First-principles data

When the GdNi₄As₂ (100) surface (P4₂/mnm) (film thickness 10.8 Å) is calculated with GGA-PBEsol, the average nearest-neighbor distance is 2.403 Å, the slab thickness d between the centres of the outermost atoms is 10.47 Å and the minimum interatomic distance is 2.245 Å. We ran HSE on the (100) surface of Na2HgSnSe4 (I-4) (10.1 Å film) and found that its average nearest-neighbor distance is 2.606 Å, its slab thickness d between the centres of the outermost atoms is 10.22 Å and its minimum interatomic distance is 2.489 Å. When the AgZn₂AlSe₄ (100) surface (I4̄2m) (film thickness 8.6 Å) is calculated with HSE, the average nearest-neighbor distance is 2.376 Å, the slab thickness d between the centres of the outermost atoms is 8.894 Å and the minimum interatomic distance is 2.290 Å. We ran r²SCAN on the niobium diphosphide (110) surface (C2/m) (film thickness 6.0 Å) and found that its average nearest-neighbor distance is 2.397 Å, its slab thickness d between the centres of the outermost atoms is 5.185 Å and its minimum interatomic distance is 2.199 Å. We ran HSE on the anti-K2NiF4-type K₄OBr₂ (100) surface (film thickness 7.7 Å) and found that its average nearest-neighbor distance is 2.785 Å, its slab thickness d between the centres of the outermost atoms is 5.713 Å and its minimum interatomic distance is 2.532 Å. When the CaHgSn (101̄0) surface (P6₃mc) (film thickness 16.6 Å) is calculated with r²SCAN, the average nearest-neighbor distance is 2.979 Å, the slab thickness d between the centres of the outermost atoms is 15.71 Å and the minimum interatomic distance is 2.856 Å. When a (010) surface slab of gallium (thickness ≈ 12 Å, Al substituted for the outermost Ga) is calculated with GGA-PBEsol, the average nearest-neighbor distance is 2.720 Å and the separation between a replacement atom and the closest atom in the rest of the thin film is 2.872 Å. We ran r²SCAN on the ScPd₄Au₃ (100) surface (I4/mmm) (film thickness 10.2 Å) and found that its average nearest-neighbor distance is 2.758 Å, its slab thickness d between the centres of the outermost atoms is 8.294 Å and its minimum interatomic distance is 2.689 Å. We ran r²SCAN on the Zr₂CuSi₄ (001) surface (Cmcm) (film thickness 5.5 Å) and found that its average nearest-neighbor distance is 2.492 Å, its slab thickness d between the centres of the outermost atoms is 3.880 Å and its minimum interatomic distance is 2.293 Å. We ran r²SCAN on the ordered Hf₀.₅Ti₀.₅Ni (010) surface (P2₁/m) (film thickness 7.9 Å) and found that its average nearest-neighbor distance is 2.435 Å, its slab thickness d between the centres of the outermost atoms is 5.898 Å and its minimum interatomic distance is 2.372 Å. When the (010) surface of InBNP (Cm) (7.5 Å film) is calculated with r²SCAN, the average nearest-neighbor distance is 1.745 Å, the slab thickness d between the centres of the outermost atoms is 7.240 Å and the minimum interatomic distance is 1.316 Å. When the Mo₂GaC (112̄0) surface (R3m) (film thickness 6.0 Å) is calculated with r²SCAN, the average nearest-neighbor distance is 2.183 Å, the slab thickness d between the centres of the outermost atoms is 4.791 Å and the minimum interatomic distance is 1.977 Å. We ran HSE06+D3 on a sheet of InGaS2Se (Cmc21) (3 layers) and found that its average nearest-neighbor distance is 2.350 Å. We ran r²SCAN on the ordered TlBr₀.₈I₀.₂ (110) surface (I4/mmm) (film thickness 10.0 Å) and found that its average nearest-neighbor distance is 3.280 Å, its slab thickness d between the centres of the outermost atoms is 6.985 Å and its minimum interatomic distance is 3.244 Å. We ran r²SCAN on the tungsten diphosphide (100) surface (Cmc2₁) (film thickness 7.9 Å) and found that its average nearest-neighbor distance is 2.266 Å, its slab thickness d between the centres of the outermost atoms is 6.575 Å and its minimum interatomic distance is 2.163 Å. We ran HSE on the (11-20) surface of CaAl2Si2-type BaMg2As2 (P-3m1) (13.4 Å film) and found that its average nearest-neighbor distance is 2.777 Å, its slab thickness d between the centres of the outermost atoms is 11.26 Å and its minimum interatomic distance is 2.598 Å. When the (110) surface of Co4PtAl5 (P4/mmm) (5.9 Å film) is calculated with GGA-PBEsol, the average nearest-neighbor distance is 2.451 Å, the slab thickness d between the centres of the outermost atoms is 4.306 Å and the minimum interatomic distance is 2.397 Å. We ran GGA-PBEsol on the Ir₃Zn (112̄0) surface (P6̄m2) (film thickness 8.2 Å) and found that its average nearest-neighbor distance is 2.558 Å, its slab thickness d between the centres of the outermost atoms is 6.862 Å and its minimum interatomic distance is 2.522 Å. When the La₃CuO₆ (110) surface (P2/m) (film thickness 9.5 Å) is calculated with HSE, the average nearest-neighbor distance is 2.072 Å, the slab thickness d between the centres of the outermost atoms is 8.084 Å and the minimum interatomic distance is 1.820 Å. We ran HSE on the potassium hexafluoroarsenate (112̄0) surface (R3̄m) (film thickness 3.7 Å) and found that its average nearest-neighbor distance is 1.866 Å, its slab thickness d between the centres of the outermost atoms is 2.430 Å and its minimum interatomic distance is 1.731 Å. We ran r²SCAN on the Nb₂Rh (100) surface (I4/mcm) (film thickness 9.3 Å) and found that its average nearest-neighbor distance is 2.620 Å, its slab thickness d between the centres of the outermost atoms is 7.529 Å and its minimum interatomic distance is 2.566 Å. We ran GGA-PBEsol on a (010) surface slab of Ti₅TaCo₆ (slab thickness ca. 12 Å, Miller indices {110} in the underlying cubic lattice, Ni substitution at the outermost Co positions) and found that its average nearest-neighbor distance is 2.462 Å, its thickness d from the bottommost to the topmost atom is 10.71 Å and its separation between a replacement atom and the closest atom in the rest of the thin film is 2.461 Å. When the ScCuSnSe₂Te (010) surface (Cmcm) (film thickness 13.4 Å) is calculated with r²SCAN, the average nearest-neighbor distance is 2.607 Å, the slab thickness d between the centres of the outermost atoms is 11.90 Å and the minimum interatomic distance is 2.451 Å. When the MnAlSi (001) surface (P4/nmm) (film thickness 5.7 Å) is calculated with GGA-PBEsol, the average nearest-neighbor distance is 2.495 Å, the slab thickness d between the centres of the outermost atoms is 3.507 Å and the minimum interatomic distance is 2.452 Å.